{"compound": "O3Te", "space_group": "R-3c", "method": "a calculation of effective masses (r²SCAN on HSE06's structure, without spin-orbit coupling)", "remark": "or more", "electrons' distance to the next band at their edge [eV]": 5.00, "electrons' least distance to the next band, among the states near their edge [eV]": 5.00}